crystal; system; functional; remark; average O K-edge XAS onset for the 6 atoms with 1 In and 2 Zn nearest neighbors (σ_abs = 0.25 Mb, 1 eV broadening, calibrated against the measured peak of ZnO) [eV]; mean O K-edge centroid energy for 16 sites (528–548 eV window, 1 eV broadening, calibrated against the experimental ZnO peak) [eV]; lowest of 16 site-resolved oxygen K-edge absorption centroids (taken from 528 to 548 eV, spectra broadened by 1 eV and calibrated to the experimental ZnO peak) [eV]; O K-edge NEXAFS centroid position over 528–548 eV, highest among 16 sites, after broadening by 1 eV and aligning to the peak measured for ZnO [eV]; 1σ width of the distribution of O K-edge spectral centroids over 16 absorbing sites [eV]; centroid of the O K-edge X-ray absorption spectrum between 528 and 548 eV, broadened by 1 eV, aligned to the experimental peak of ZnO and averaged over the 3 sites where O is coordinated by 2 In [eV]
amorphous InGaZnO4 of low density (4.75 g/cm³); hydroxyl's O at interstitial H (charge +1); r²SCAN with half a core hole; "such values missed their lab check; a learned potential made the glass; some sites include a lasting rearrangement of the glass"; 533.60; 539.89; 539.36; 540.39; 0.31; 539.73